At the B2GP-PLYP-D3(BJ)//ωB97X-D3(BJ) level, the gas-phase dissociation SiMe2(SiH3) → SiMe(SiH3) + CH3 (remark: not checked against measurements) shows a 0 K bond dissociation energy of 2.85 eV. According to r2SCAN-D4//ωB97X-D3(BJ), the gas-phase dissociative ionization e⁻ + RhCp(PMe3) → RhCp + PMe3⁺ + 2 e⁻ (remark: not checked against measurements; a ground state's spin is unsure) has a minimum energy thermochemically required for the reaction at 0 K of 9.74 eV. According to r²SCAN, oxygen vacancy (V_O) in amorphous gallium zinc oxide with Ga:Zn = 1:1 (162-atom model no. 3) (remark: a learned potential made the glass; not checked against measurements; the RPA puts such levels lower in energy) has a (+2/0) charge transition level below the conduction band minimum, between the most stable site of each charge state of -0.10 eV. At the r2SCAN+rVV10 level, the ZnCl₂ adsorption complex on clean Cu(111) (1.14 intact molecules per nm²) (remark: at best metastable, as a reacted form is lower in r2SCAN+rVV10) shows a deformation energy of the surface of 0.19 eV, an energy cost of distorting the adsorbate from its free geometry to its adsorbed geometry of 1.44 eV, an E_int between the deformed adsorbate and surface of -3.28 eV, a change in nonlocal dispersion energy on adsorption of -0.42 eV, a change in zero-point energy upon adsorption of 0.00 eV and a highest harmonic ν̃ of the adsorbate of 280 cm^-1. According to r2SCAN+rVV10, Zr(NEtMe)4 adsorbed on a free sheet of graphene (0.77 intact molecules per nm²) has a closest nonbonded contact between adsorbate H and surface C of 2.68 Å and a largest change in Zr-N bond length on adsorption of 0.017 Å. At the r2SCAN+rVV10//rev-vdW-DF2 level, the dissociation of adsorbed OSiO into adsorbed SiO and O on the Ni/Si-terminated NiSi(111) surface (remark: not checked against measurements) shows an energy of reaction with all species adsorbed separately of -0.51 eV. At the PBE0-D3(BJ)//ωB97X-D3(BJ) level, the exchange reaction NbCl₅(g) + Si₂H₆(g) → NbHCl₄(g) + SiH₃SiH₂Cl(g) (remark: not checked against measurements) shows an activation enthalpy at 298 K relative to the separated reactants on the singlet surface of 59.9 kJ/mol. At the r²SCAN level, Si at the Σ3 (111)[1-10] symmetric tilt grain boundary in fcc Ir (one solute atom per 0.77 nm²) (remark: only its sign was checked against measurements) shows a free-surface minus interface segregation energy per solute atom (Rice-Wang, negative = embrittling), with the most stable site on either fracture surface of -0.80 eV and a change in work of separation per unit area (solute at its most stable site on either fracture surface) of -0.17 J m⁻². At the CCSD(T)//ωB97X-D3(BJ) level, the gas-phase dissociative ionization e⁻ + Al(tBu) → Al + tBu⁺ + 2 e⁻ (remark: not checked against measurements) shows a minimum energy thermochemically required for the reaction at 0 K of 9.31 eV. At the rev-vdW-DF2 level, the reaction RuCl2(CO)2* → RuCl(CO)2* + Cl* on Ru(0001) (remark: this method puts whole depositions too far uphill) shows an energy of reaction with all species adsorbed separately of -0.01 eV. According to optB88-vdW//rev-vdW-DF2, the reaction SiI3CH3* → SiI2CH3* + I* on Si-terminated Mo3Si(110) (remark: not checked against measurements) has an energy of reaction with all species adsorbed separately of -0.54 eV. According to r2SCAN+rVV10, a top Al atom (originally bonded to 5 F) carrying 1 HCOO (the surface has 1 F fewer) on amorphous AlF3 (1.39 nm² cell) (remark: one site of one small amorphous model) has a Bader charge of the Al atom of 2.64 e, a Σq_Bader over the ligands of -0.85 e, an Al atom outward displacement of 0.11 Å, a shortest Al-surface bond distance, d_min of 1.81 Å and a residual coordination number of the Al atom to the surface of 3.